Calculated properties

Crystal	Space group	System	Theory	Result
tungsten disulfide	-	primary knock-on sulfur atom, 2H polytype, coordinated by 3 W, 150-atom supercell, T = 0 K, r2SCAN+rVV10 lattice parameters, recoil direction about 3° from [10-10] and 65° from the direction to a bonded neighbor, impact parameter 1.4 Å with the W atom 3.7 Å ahead	r²SCAN molecular dynamics	maximum displacement of the primary knock-on atom after a recoil of 22.6 eV 5.05 Å
antimony telluride	-	primary knock-on antimony atom, tetradymite-type host, struck atom bonded to 6 Te, 140-atom supercell, 0 K, lattice from r2SCAN+rVV10, kick about 3° from [0001], 53° from a neighbour bond, straight-line path 2.2 Å from the Te atom 4.8 Å ahead	r²SCAN molecular dynamics	maximum displacement of the primary knock-on atom after a recoil of 4 eV 1.68 Å; maximum displacement of the primary knock-on atom after a recoil of 4.38 eV 3.25 Å; maximum displacement of the primary knock-on atom after a recoil of 4.8 eV 3.36 Å; maximum displacement of the primary knock-on atom after a recoil of 5.76 eV 3.68 Å; maximum displacement of the primary knock-on atom after a recoil of 6.91 eV 3.97 Å
indium phosphide	F-43m	primary knock-on phosphorus atom, PKA bonded to 4 In, 144-atom supercell, T = 0 K, recoil about 3° off [110] and 33° from the direction to a bonded neighbor, impact parameter 0.2 Å with the P atom 4.2 Å ahead	r²SCAN molecular dynamics	maximum displacement of the primary knock-on atom after a recoil of 6.91 eV 2.21 Å; maximum displacement of the primary knock-on atom after a recoil of 8.29 eV 2.46 Å; maximum displacement of the primary knock-on atom after a recoil of 9.95 eV 2.71 Å; maximum displacement of the primary knock-on atom after a recoil of 11.9 eV 3.26 Å; maximum displacement of the primary knock-on atom after a recoil of 14.3 eV 4.50 Å; maximum displacement of the primary knock-on atom after a recoil of 17.2 eV 6.88 Å
silicon nitride	-	primary knock-on nitrogen atom, β-Si3N4 structure, on a threefold axis, 3-fold coordinated by Si, 182-atom supercell at 0 K, PKA direction about 3° off a bond axis, pointing toward that neighbour, 3° from the nearest bond direction, 87° from the c axis, impact parameter 0.1 Å with the Si atom 1.7 Å ahead	r²SCAN molecular dynamics	maximum displacement of the primary knock-on atom after a recoil of 11.9 eV 0.66 Å; maximum displacement of the primary knock-on atom after a recoil of 14.3 eV 0.78 Å; maximum displacement of the primary knock-on atom after a recoil of 17.2 eV 0.92 Å; maximum displacement of the primary knock-on atom after a recoil of 20.6 eV 1.09 Å; maximum displacement of the primary knock-on atom after a recoil of 24.8 eV 1.31 Å; maximum displacement of the primary knock-on atom after a recoil of 29.7 eV 1.67 Å
boron nitride	F-43m	primary knock-on nitrogen atom, primary knock-on atom with 4 bonds to B, initial velocity along [-0.08 -1 -0.75], 33° from head-on with a bonded neighbor, aimed 0.4 Å wide of the N atom 2.5 Å ahead, 184-atom system at 0 K	r²SCAN molecular dynamics	maximum displacement of the primary knock-on atom after a recoil of 35.7 eV 2.86 Å
gallium antimonide	F-43m	primary knock-on antimony atom, primary knock-on atom with 4 bonds to gallium, 0 K simulation cell of 144 atoms, launched roughly 3° off [-1-1-1] and 3° from head-on toward a bonded neighbor, launch line passing 0.1 Å from the gallium atom 2.6 Å ahead	r²SCAN molecular dynamics	maximum displacement of the primary knock-on atom after a recoil of 6.91 eV 1.64 Å; maximum displacement of the primary knock-on atom after a recoil of 7.57 eV 0.98 Å; maximum displacement of the primary knock-on atom after a recoil of 8.29 eV 1.01 Å